According to hybrid DFT (HSE06), BaAs₂Se₄ (P2₁/c, #14) has a calculated band gap of 1.6 eV.
According to hybrid DFT (HSE06), In₂MgTe₄ (R-3m, #166) has a calculated band gap of 0.9 eV.